Computed values

Task: estimate the hybrid DFT (HSE06) result for AgAsO₃(110) (space group C2/m) (12.2 Å film).
Answer: calculated band gap 2.28 eV

Q: What does HSE12s+SOC give for the (100) surface of Mg2IrSi2 (space group P4/mbm) (9.3 Å film)?
A: The calculated band gap is 0.00 eV.

Task: estimate the DFT (PBEsol) result for a film with its surfaces parallel to the (110) planes of Fe₄IrAl₅ (about 8 Å thick, with Ga for the outermost Al).
Answer: calculated band gap 0.00 eV

Task: estimate the hybrid DFT (HSE06) result for the (101) surface of MgIn2Po4 (space group I-42m) (5.7 Å film).
Answer: calculated band gap 1.40 eV